DFT results

bis(1-dimethylamino-2-methyl-2-propoxo)germanium adsorbed on bare Cu(111), coverage 0.67 per nm², intact; r2SCAN+rVV10; Q_Bader(adsorbate), net 0.21 e; ΔWF on adsorption -1.62 eV
N2O on clean β-Si3N4(0001), coverage 0.67 per nm², intact; r2SCAN+rVV10 (remark: the surface is metastable, as it has a lower form); Q_Bader(adsorbate), net -1.03 e; vacuum level shift upon adsorption 0.09 eV
CH3N/Ru(0001) adsorption system; rev-vdW-DF2; adsorbate net charge from Bader charge analysis -0.57 e; change in work function due to adsorption of one adsorbate per 1.02 nm² -0.47 eV; largest harmonic frequency of the adsorbed species 2991 cm⁻¹
SiBr4 adsorbed at the fluorinated (-111) face of monoclinic HfO2, 18.3 F per square nanometre, coverage 0.76 per nm², intact; r2SCAN+rVV10 (remark: the surface is metastable, as it has a lower form); Q_Bader(adsorbate), net 0.06 e; vacuum level shift upon adsorption -0.18 eV
hexane adsorbed on α-cristobalite SiO2(101) with 4.9 single silanols per nm², coverage 0.61 per nm², intact; r2SCAN+rVV10; Q_Bader(adsorbate), net 0.01 e; vacuum level shift upon adsorption -0.09 eV
Hf(NEtMe)4 adsorbed on amorphous Al2O3 with 7.2 F per nm², coverage 0.45 per nm², intact; r2SCAN+rVV10 (remark: one small patch, and a learned potential made the glass; the surface is metastable, as it has a lower form; a bond of the surface opens); Q_Bader(adsorbate), net 0.09 e; vacuum level shift upon adsorption -1.29 eV
MoO2Cl2 adsorbed on hydroxylated rutile SnO2(110), with 4.7 terminal OH and 4.7 bridging OH per nm², coverage 0.78 per nm², intact; r2SCAN+rVV10; Q_Bader(adsorbate), net -0.13 e; vacuum level shift upon adsorption 0.90 eV
Ti(CH3CH(CH3)O)2(NH) adsorbed on N/Ti-terminated TiN(100); rev-vdW-DF2; adsorbate net charge from Bader charge analysis -0.49 e; change in work function due to adsorption of one adsorbate per 1.34 nm² -0.35 eV; largest harmonic frequency of the adsorbed species 3443 cm⁻¹
atomic F adsorbed on Si(111), with one Cl on each top Si atom, coverage 0.87 per nm²; r2SCAN+rVV10 (remark: a bond of the surface opens); Q_Bader(adsorbate), net -0.89 e; vacuum level shift upon adsorption 0.03 eV; absolute Hirshfeld spin moment of the adsorbate 0.01 μ_B
atomic C adsorbed on Ni/Si-terminated NiSi(111); rev-vdW-DF2 (remark: the surface itself rearranges); adsorbate net charge from Bader charge analysis -2.21 e; change in work function due to adsorption of one adsorbate per 1.16 nm² -0.08 eV; largest harmonic frequency of the adsorbed species 709 cm⁻¹
NH2CH2CH2N on Al/Ni-terminated NiAl(110); rev-vdW-DF2; adsorbate net charge from Bader charge analysis -1.32 e; change in work function due to adsorption of one adsorbate per 0.94 nm² -1.25 eV; largest harmonic frequency of the adsorbed species 3363 cm⁻¹
CO adsorbed on Mo(110) already carrying 6.2 O adatoms per square nanometre, 1.12 nm² cell; rev-vdW-DF2; adsorbate net charge from Bader charge analysis -0.50 e; adsorption-induced work function shift Δφ 0.21 eV; largest harmonic frequency of the adsorbed species 1836 cm⁻¹
CH3C(O)CHC(CH2)O/Rh(211) adsorption system; rev-vdW-DF2; adsorbate net charge from Bader charge analysis -0.70 e; change in work function due to adsorption of one adsorbate per 1.07 nm² -0.16 eV; largest harmonic frequency of the adsorbed species 3071 cm⁻¹
Ni(CH3N(CH3)CH2CHN(CH3)CH3) on the Ni(111) surface; rev-vdW-DF2; adsorbate net charge from Bader charge analysis 0.41 e; change in work function due to adsorption of one adsorbate per 0.85 nm² -2.06 eV; largest harmonic frequency of the adsorbed species 3044 cm⁻¹
otherwise bare InP(110) slab with adsorbed ethanethiol, coverage 0.68 per nm², intact; r2SCAN+rVV10; Q_Bader(adsorbate), net 0.09 e; vacuum level shift upon adsorption -0.47 eV
O(ads) on Ir(111) with 1.2 C5H4Et(ads) per nm² already present, 1.61 nm² cell; rev-vdW-DF2; adsorbate net charge from Bader charge analysis -0.78 e; adsorption-induced work function shift Δφ 0.04 eV; largest harmonic frequency of the adsorbed species 489 cm⁻¹
adsorbed SiH3 on tetragonal MoSi2(112) (Si termination, 7.3 O/nm² preadsorbed), 1.24 nm² cell; rev-vdW-DF2 (remark: the surface itself rearranges; the layer rearranges into a lower form than its reference; the layer has a lower arrangement that the search missed; may include a further rebuilding of the surface); adsorbate net charge from Bader charge analysis 0.11 e; adsorption-induced work function shift Δφ -0.01 eV; largest harmonic frequency of the adsorbed species 2164 cm⁻¹
cyclo[CH2CH2CH2CH2CH](ads) on RuAl(100), Al-terminated; rev-vdW-DF2; adsorbate net charge from Bader charge analysis -0.84 e; change in work function due to adsorption of one adsorbate per 1.07 nm² 0.07 eV; largest harmonic frequency of the adsorbed species 2989 cm⁻¹
surface-bound Mo(NH2) on (001)-oriented, Mo/N-terminated beta-phase Mo2N; rev-vdW-DF2; adsorbate net charge from Bader charge analysis -0.09 e; change in work function due to adsorption of one adsorbate per 1.08 nm² -0.38 eV; largest harmonic frequency of the adsorbed species 3421 cm⁻¹
SiMeCl3 adsorbed on bare Ge(100), with buckled dimers (p(2×2)), coverage 0.78 per nm², intact; r2SCAN+rVV10 (remark: at best metastable, as a reacted form is lower in r2SCAN+rVV10); Q_Bader(adsorbate), net -0.02 e; vacuum level shift upon adsorption -0.34 eV
ZnMe2 adsorbed on fluorinated bixbyite In2O3(111), with 10.1 F per nm², coverage 0.56 per nm², intact; r2SCAN+rVV10 (remark: the gap nearly closes, so it's sensitive to the cell and method; one of several forms of this termination; at best metastable, as a reacted form is lower in r2SCAN+rVV10); Q_Bader(adsorbate), net 0.82 e; vacuum level shift upon adsorption -1.07 eV; absolute Hirshfeld spin moment of the adsorbate 0.98 μ_B
CH3N(CH)CHCHN(CH2)CH2* on the Ni-terminated δ-Ni2Si(100) surface (axes b < a < c); rev-vdW-DF2; adsorbate net charge from Bader charge analysis -0.32 e; change in work function due to adsorption of one adsorbate per 1.05 nm² -1.23 eV; largest harmonic frequency of the adsorbed species 3098 cm⁻¹
SiHMe3 adsorbed on bare MgO(100), coverage 0.71 per nm², intact; r2SCAN+rVV10; Q_Bader(adsorbate), net -0.05 e; vacuum level shift upon adsorption -0.25 eV
Co(CO)3(NO)/C54-TiSi2(001) adsorption system with a bare substrate, coverage 0.64 per nm², intact; r2SCAN+rVV10 (remark: partly dissociated, with a bond stretched by over 18%; the thin slab distorts; the surface is metastable, as it has a lower form; at best metastable, as a reacted form is lower in r2SCAN+rVV10); Q_Bader(adsorbate), net -3.38 e; ΔWF on adsorption 0.56 eV